{"compound": "a-Al2O3 with a surface OH coverage of 7.2 per nm²", "system": "MoO2Cl2 adsorbed on a full inhibitor layer of hexamethyldisilazane (bound by SiMe3(NHSiMe3) + H* → SiC3H9* + SiC3H11N; 2.7 per nm²), 1.11 nm² periodic slab model", "method": "r2SCAN+rVV10", "remark": "one patch of a glass that a learned potential made; the slab has a lower form", "d(O_ads–Al_surf), shortest [Å]": 2.06, "height of the precursor Mo atom above the topmost heavy atom of the undisturbed layer [Å]": -0.9, "adsorbate net charge from Bader analysis [e]": -0.05}